triclinic K₂Bi₂O₅ (P1)
functional: LDA
remark: doubtful: it includes the strain energy of another functional's geometry
formation energy from the elements: -1.51 eV per atom

SbTeSe4 (P2/m)
functional: LDA
formation energy from the elements: -0.08 eV per atom

TiNbN2 (I41/amd)
functional: r2SCAN
formation energy from the elements: -1.54 eV per atom

hexagonal TaSi₂C₃ (P6₃mc)
functional: PBEsol
formation energy from the elements: -0.01 eV per atom

MnCoRuSn (Pmmm)
functional: PBEsol
formation energy from the elements: 0.01 eV per atom

tetragonal GaAlBi₂ (I4̄2d)
functional: PBEsol+D3(BJ)
remark: doubtful: it includes the strain energy of another functional's geometry
formation energy from the elements: 0.15 eV per atom

rhombohedral PbGe₂Si₇ (R3m)
functional: MS-B86bl
remark: doubtful: it includes the strain energy of another functional's geometry
formation energy from the elements: 0.16 eV per atom

NaScSSe (P3m1)
functional: WC
formation energy from the elements: -1.70 eV per atom

trigonal GaSb₂BAs₄ (P3m1)
functional: HSE06
formation energy from the elements: 0.19 eV per atom

hexagonal Nb₂BAs (P6₃/mmc)
functional: r2SCAN+SOC
formation energy from the elements: -0.81 eV per atom

rhombohedral Sc₄Zn₃Mg (R3̄m)
functional: PBEsol
formation energy from the elements: -0.28 eV per atom

Zr4CuGaC2 (P-6m2)
functional: SevenNet-0 (machine-learned potential)
formation energy from the elements: -0.64 eV per atom

tetragonal VTaRh₆ (P4/mmm)
functional: HSE06
formation energy from the elements: -0.64 eV per atom

Li2BaCaSbAs (C2/m)
functional: SCAN
remark: doubtful: it includes the strain energy of another functional's geometry
formation energy from the elements: -1.11 eV per atom

tetragonal CaMg₂NAs (P4/mmm)
functional: PET-OMAD-S (machine-learned potential)
formation energy from the elements: -0.91 eV per atom

cubic MgZnK₂F₆ (Fm3̄m)
functional: HSE06
formation energy from the elements: -3.07 eV per atom

Mg2Si (P-62m)
functional: PET-MAD-S 1.6 (machine-learned potential)
formation energy from the elements: -0.12 eV per atom
experiment: Mg2Si (cubic, Fm-3m): formation enthalpy -0.2197 eV/atom

monoclinic Sr₂Ir₂Zn₃Cd (Pm)
functional: HSE06
formation energy from the elements: -0.23 eV per atom

trigonal HfZr₄MoN₆ (P3m1)
functional: r2SCAN
formation energy from the elements: -1.57 eV per atom

monoclinic Rb₂SrCd₂S₄ (C2/m)
functional: LDA
remark: doubtful: it includes the strain energy of another functional's geometry
formation energy from the elements: -1.25 eV per atom

NaBVO4 (I-4)
functional: PBEsol
formation energy from the elements: -2.29 eV per atom

rhombohedral ZnAlPS (R3m)
functional: r2SCAN
formation energy from the elements: -0.88 eV per atom

MoCoRh5Ga (Pmmm)
functional: PBEsol
formation energy from the elements: -0.28 eV per atom

trigonal In₂NP (P3m1)
functional: BEEF-vdW
formation energy from the elements: 0.11 eV per atom